With PET-MAD-S 1.6 (machine-learned potential), we obtain for sodium hexafluorobismuthate (NaBiF₆) (P312) a lowest optical phonon frequency at Γ (imaginary shown as negative) of 79.13 cm^-1.
Calculations on F₆SSr (C2) with HSE06 hybrid DFT yield a calculated bandgap energy of 6.27 eV.
With rVV10, we obtain for GaInS₃ (Cmc2₁) an E_form of -0.73 eV per atom.
Calculations on BCCs (P-6m2) with PET-OMAD-S (machine-learned potential) (remark: without LO-TO splitting) yield a highest Γ-point phonon frequency of 745 cm^-1.
Calculations on CGaOY (R-3m) with SevenNet-l3i5+D3(BJ) (machine-learned potential) yield an elastic stiffness coefficient c44 of 76.38 GPa, a Poisson's ratio (Hill) of 0.277, a polycrystalline P-wave velocity of 6.677 km/s, a speed of sound (shear waves, polycrystal) of 3.711 km/s and a θD from elastic constants of 515.7 K.
Calculations on Bi₆Ga₅In (P3m1) with BEEF-vdW yield a calculated bandgap energy of 0.00 eV.
Calculations on Ga₄GeP₂Se (I-42m) with r2SCAN meta-GGA yield a volume of 21.9 A^3/atom.
Calculations on ordered BaSe₀.₂₅Te₀.₇₅ (Cmmm) with r2SCAN meta-GGA yield an E_form of -2.17 eV per atom.
Calculations on CaClNSr (R-3m) with SCAN+rVV10 (remark: doubtful) yield a direction-averaged hole mass mh (harmonic mean) of 2.601 m_e.
With GW (G0W0@HSE06), we obtain for IrO₄Ta (I4₁md) a calculated minimum direct energy gap of 2.729 eV.
Calculations on MgHgTe2 (P-4m2) (-0.5% biaxial strain in the (001) plane) with r2SCAN meta-GGA yield an elastic strain energy of 0.204 meV/atom and a mean biaxial stress (tension positive) of -0.192 GPa.
Calculations on BrCl₅GeTl₂ (I4mm) with r2SCAN meta-GGA yield an E_form of -1.08 eV per atom.
With DFT-LDA, we obtain for C₂GeSc₆Si (Fm-3m) (-1.6% (001) biaxial strain) a density of states within about 0.2 eV of the Fermi energy of 0.461 states/eV per atom.
Calculations on phosphorus pentafluoride (PF₅) (P6₃/mmc) (0.5 GPa) with r2SCAN+D3(BJ) (remark: without LO-TO splitting) yield a highest Γ-point phonon frequency of 1004 cm^-1.
Calculations on AcHgO6I (P312) (+3% biaxial strain in the (0001) plane, other dimensions held) with HSE06 hybrid DFT yield a calculated minimum direct energy gap of 2.860 eV.
With SevenNet-0 (machine-learned potential), we obtain for Ta5Ni2 (I4/mmm) (remark: without LO-TO splitting) a highest Γ-point phonon frequency of 188 cm^-1.